First-principles data

Q: What does r2SCAN meta-GGA give for La2CuSi3 in Fmmm?
A: The mean Bader basin volume (La) is 22.7 Å³, the mean Bader basin volume (Cu) is 17.8 Å³ and the mean Bader basin volume (Si) is 21.8 Å³.

Q: What does r2SCAN meta-GGA give for YAgO3 in Pbcm?
A: The mean Bader basin volume (Y) is 12.3 Å³, the mean Bader basin volume (Ag) is 15.3 Å³ and the mean Bader basin volume (O) is 12.8 Å³.

Task: estimate the r2SCAN meta-GGA result for CaYMg14 in P4/mmm.
Answer: mean Bader basin volume (Ca) 16.6 Å³, mean Bader basin volume (Y) 23.8 Å³ and mean Bader basin volume (Mg) 24.7 Å³

Task: estimate the r²SCAN+U result for Mo2O3F in Cmcm.
Answer: mean Bader basin volume (Mo) 11.9 Å³, mean Bader basin volume (O) 12.7 Å³ and mean Bader basin volume (F) 11.6 Å³

Task: estimate the r²SCAN+rVV10 result for C18H10Cl2O2S2 in P-1.
Answer: mean Bader basin volume (C) 9.3 Å³, mean Bader basin volume (H) 6.1 Å³, mean Bader basin volume (O) 17.1 Å³, mean Bader basin volume (S) 23.6 Å³ and mean Bader basin volume (Cl) 28.8 Å³

Q: What does r2SCAN meta-GGA give for Li3La2AlSn4 in P-4m2?
A: The mean Bader basin volume (Li) is 3.5 Å³, the mean Bader basin volume (La) is 25.7 Å³, the mean Bader basin volume (Al) is 15.8 Å³ and the mean Bader basin volume (Sn) is 39.0 Å³.

Q: What does r2SCAN meta-GGA give for Zr3Au4Ga2 in C2/m?
A: The mean Bader basin volume (Zr) is 14.5 Å³, the mean Bader basin volume (Au) is 22.5 Å³ and the mean Bader basin volume (Ga) is 15.2 Å³.

Task: estimate the r²SCAN+rVV10 result for Cs4Hg2ZnBi2 in C2/m.
Answer: mean Bader basin volume (Cs) 41.0 Å³, mean Bader basin volume (Hg) 48.3 Å³, mean Bader basin volume (Zn) 25.8 Å³ and mean Bader basin volume (Bi) 56.1 Å³

Q: What does r2SCAN meta-GGA give for V3Pd5 in Cmmm?
A: The mean Bader basin volume (V) is 10.7 Å³ and the mean Bader basin volume (Pd) is 17.0 Å³.

Task: estimate the r2SCAN meta-GGA result for NaCu2TaS4 in Ama2.
Answer: mean Bader basin volume (Na) 11.0 Å³, mean Bader basin volume (Cu) 13.9 Å³, mean Bader basin volume (Ta) 14.1 Å³ and mean Bader basin volume (S) 32.8 Å³

Task: estimate the r2SCAN meta-GGA result for Lu2CdS4 in Fd-3m.
Answer: mean Bader basin volume (Lu) 13.7 Å³, mean Bader basin volume (Cd) 21.0 Å³ and mean Bader basin volume (S) 30.2 Å³

Q: What does r2SCAN meta-GGA give for Zr2Mo4Ga3C3 in C2/c?
A: The mean Bader basin volume (Zr) is 14.1 Å³, the mean Bader basin volume (Mo) is 14.1 Å³, the mean Bader basin volume (Ga) is 17.9 Å³ and the mean Bader basin volume (C) is 10.3 Å³.